Calculations on O8TiW3 (space group P2) with DFT-r2SCAN yield a ρ_calc of 9.226 g/cc, a mean NN distance of 1.954 Å, a lattice parameter a of 4.784 Å, a lattice parameter b of 5.668 Å, a lattice constant c of 4.830 Å and a lattice angle β of the conventional cell of 91.53 deg.
Calculations on a (100) slab of Pd2Pt8Rh (space group C2/m) (t_film = 6.8 Å) with DFT-HSE06 yield a density of electronic states g(E) within roughly 0.2 eV on either side of the Fermi level of 0.715 states/eV per atom.
With rVV10, we obtain for a (101) slab of Ni2Y3Zn (space group P4/mmm) (t_film = 12.9 Å) a density of electronic states g(E) within roughly 0.2 eV on either side of the Fermi level of 0.758 states/eV per atom.
Calculations on a (100) slab of B2CoLaRu (space group I-4m2) (t_film = 5.6 Å) with r2SCAN+rVV10 yield a WF of 4.04 eV.
Calculations on a (11-20) slab of CdIn4SSb4 (space group R3m) (t_film = 4.5 Å) with HSEsol yield a computed lowest direct band-gap energy E_dir of 1.967 eV.
With SG4, we obtain for a (100) slab of AuGaMg2Se4 (space group I-42m) (t_film = 14.8 Å) (remark: doubtful: it includes the strain energy of another functional's geometry) a γ_surf of 0.51 J/m2.
Calculations on MoO8ReV (space group P3m1) with rev-vdW-DF2 yield a formation enthalpy of -2.00 eV atom⁻¹.
Calculations on a neutral Sn vacancy (next to 6 As) in Sn2AsTe (space group P-3m1) (36-atom cell, from the pure elements) with BEEF-vdW (remark: doubtful: it includes the strain energy of another functional's geometry) yield an E_f of 0.69 eV.
With DFT-PBEsol, we obtain for neutral antisite zinc on the magnesium sublattice (Zn_Mg) in ordered Mg0.25Hg0.25Zn0.5Te (space group R3m) (vs. pure elements, 32 atoms/cell) an E_f of 0.83 eV.
Calculations on a (001)-oriented film of sodium antimony disulfide (thickness of about 11 Å, with substitution of the outermost Na by Li) with optB86b-vdW yield an ionisation energy of 5.08 eV.
Calculations on a (100) slab of Ge2Mn2Y (space group I4/mmm) (t_film = 5.8 Å) with DFT-PBEsol yield a γ_surf of 2.00 J/m2.
Calculations on the (110) surface of InGaSb2 (space group Pmc21) (11.6 Å film) with MS0 yield an ionisation energy of 4.58 eV.
Calculations on a neutral oxygen monovacancy (V_O) (site 3 of 3) in GeNbO6Sc (space group P42nm) (vs. pure elements, 36 atoms/cell) with DFT-PBEsol yield an E_f of 4.54 eV.
With DFT-HSE06, we obtain for neutral antisite magnesium on the indium sublattice (Mg_In) in In2Mg3Pd4 (space group P-3m1) (36-site supercell) a density of electronic states g(E) within roughly 0.4 eV on either side of the Fermi level of 0.310 states/eV per atom.
With DFT-HSE06, we obtain for MnV4W3 (space group P4/mmm) a density of electronic states g(E) within roughly 0.4 eV on either side of the Fermi level of 0.538 states/eV per atom.
Calculations on AgBaGaMg (space group R3m) with HISS yield a density of electronic states g(E) within roughly 0.4 eV on either side of the Fermi level of 0.498 states/eV per atom.